| crystal | symmetry | lab value | theory | remark | result |
|---|---|---|---|---|---|
| monoclinic TlCu₃Se₂ | C2/m | - | HSE06 | - | calculated least direct gap 0.92 eV; calculated band gap with spin-orbit coupling 0.62 eV |
| monoclinic Ca₄Fe₉O₁₇ | C2 | - | HSE06 | - | calculated least direct gap 0.83 eV; density 4.42 g/cm³; energy above competing phases 9 meV/atom |
| triclinic Ba₃Sb₂O₆ | P-1 | - | HSE06 | - | calculated least direct gap 3.91 eV; calculated band gap with spin-orbit coupling 3.87 eV; density 5.52 g/cm³; energy above competing phases -27 meV/atom |
| trigonal AlGeO₃ | P-31m | - | HSE06 | - | calculated least direct gap 5.13 eV; calculated band gap with spin-orbit coupling 5.13 eV |
| orthorhombic NaTmTi₂O₆ | Pmn2₁ | - | HSE06+D3 | 4f levels left out | calculated least direct gap 4.24 eV; calculated band gap with spin-orbit coupling 4.18 eV |
| monoclinic InGaAl₂O₆ | C2/c | - | HSE06 | - | calculated least direct gap 3.54 eV |
| cubic Nd₂Pt₂O₇ | Fd-3m | - | HSE06 | 4f levels left out | calculated least direct gap 3.16 eV |
| Rb2LiDyBr6 | Fm-3m | - | r2SCAN+rVV10 | 4f levels left out | calculated least direct gap 4.65 eV |
| tetragonal Rb₂TcI₄Br₂ | I4/mmm | - | HSE06 | - | calculated least direct gap 1.86 eV; calculated band gap with spin-orbit coupling 1.74 eV |
| BaPbO2 | C2/c | - | HSE06 | - | calculated least direct gap 2.65 eV |
| rhombohedral Ca₃Al₂O₆ (C3A) | R3 | Ca3Al2O6 (cubic, Pa-3): density 3.04 g/cm³ (298 K) | HSE06 | - | calculated least direct gap 5.22 eV; density 2.95 g/cm³; energy above competing phases 54 meV/atom |
| stannite Cu₂HgSnTe₄ | - | - | HSE06 | - | calculated least direct gap 0.40 eV; calculated band gap with spin-orbit coupling 0.15 eV |
| orthorhombic BaSi₂O₅ (barium disilicate) | Pnma | - | HSE06 | - | calculated least direct gap 6.77 eV |
| trigonal Mg₂Ga₂Te₂S₃ | P-3m1 | - | HSE06 | - | calculated least direct gap 2.85 eV; calculated band gap with spin-orbit coupling 1.75 eV |
| tetragonal ordered AlSb₀.₅As₀.₅ | I-42d | - | r2SCAN+rVV10 | - | calculated least direct gap 1.52 eV |
| Ra4Ti3O10 | Fmm2 | - | HSE06 | - | calculated least direct gap 4.50 eV; calculated band gap with spin-orbit coupling 4.23 eV |
| GeSiO4 | P3121 | - | HSE06 | - | calculated least direct gap 6.59 eV; calculated band gap with spin-orbit coupling 6.49 eV; density 3.39 g/cm³; energy above competing phases 21 meV/atom |
| triclinic Na₄PbO₄ (sodium orthoplumbate) | P-1 | - | HSE06 | - | calculated least direct gap 2.82 eV |
| rhombohedral InNbF₆ | R-3 | - | HSE06 | - | calculated least direct gap 3.81 eV |
| monoclinic Dy₅Si₂BO₁₃ | P2₁/m | - | HSE06 | 4f levels left out | calculated least direct gap 6.43 eV; calculated band gap with spin-orbit coupling 6.40 eV |
| tetragonal PbZrO₃ (lead(II) zirconate) | I4/m | PbZrO3 (Pbam): density 8.3 g/cm³ | HSEsol | - | calculated least direct gap 3.24 eV; density 6.82 g/cm³; energy above competing phases 111 meV/atom |
| tetragonal K₂HgO₂ | I4/mmm | - | HSE06 | - | calculated least direct gap 3.69 eV |
| tetragonal TiSnO₃ | I4/m | - | HSE06 | - | calculated least direct gap 2.32 eV |
| monoclinic ordered Sc₀.₂₅In₀.₇₅N | Cm | - | HSE06 | - | calculated least direct gap 1.73 eV; calculated band gap with spin-orbit coupling 1.73 eV |